Simulation summary

r2SCAN+rVV10 gives Hf/1T-TiS2 monolayer with one upper-face S monovacancy (one Hf atom, no substrate) (adsorption geometry, approach from the underside) (remark: this method missed its lab check; the atom pulls one of the sheet's from its place) a z − z_mid, with z_mid the mid-plane of the sheet of -2.44 Å.
r2SCAN+rVV10 predicts that one S atom on free-standing monolayer h-BN with a Stone–Wales defect (final site on arrival from beneath the relaxed defect, whose faces are inequivalent and one called upper) (remark: bonds of the sheet break open; the atom heals the defect) has a guest height above the sheet's central plane of -1.97 Å, an AIM atomic charge q(S) of -1.22 e, a magnetic moment on S within the projector augmented-wave sphere of 0.00 μ_B, a d_min(guest S–sheet B) of 1.83 Å, a max. atomic displacement (sheet) of 0.82 Å and a total magnetic moment μ_tot (spin contribution) of 0.00 μ_B.
r2SCAN+rVV10 gives one Hf atom on free-standing monolayer h-BN with a Stone-Wales defect (where it lands from above) (remark: this method missed its lab check; the atom heals the defect) a z − z_mid, with z_mid the mid-plane of the sheet of 0.93 Å.
r2SCAN+rVV10 gives Cs single atom on free-standing 1L 1T-PtSe2 with one V_Pt (transition-state structure for through-plane migration across the sheet) a z − z_mid, with z_mid the mid-plane of the sheet of 0.47 Å, a Bader partial charge of cesium of 0.74 e, a local magnetic moment on the Cs atom from Hirshfeld partitioning of 0.03 μ_B, a net spin magnetization of 1 μ_B, a distance of closest approach between Cs and Se atoms of 3.15 Å and a distance of closest approach between Cs and Pt atoms of 3.56 Å.
r2SCAN+rVV10 gives a single Ti atom on a free-standing 1H-MoS2 sheet one layer thick, with one S vacancy on its upper face, stretched 4% biaxially (transition-state structure for through-plane migration across the sheet) a z − z_mid, with z_mid the mid-plane of the sheet of 0.75 Å, a Bader partial charge of titanium of 1.38 e, a local magnetic moment on the Ti atom from Hirshfeld partitioning of 0.22 μ_B, a net spin magnetization of 0.0 μ_B, a distance of closest approach between Ti and S atoms of 2.40 Å and a distance of closest approach between Ti and Mo atoms of 2.53 Å.
r2SCAN+rVV10 predicts that Re single atom on a free-standing 1H-MoTe2 monolayer with a single O-for-Te substitution in the top Te layer (adsorption geometry, approach from the underside) (remark: this method missed its lab check) has a z − z_mid, with z_mid the mid-plane of the sheet of -1.32 Å.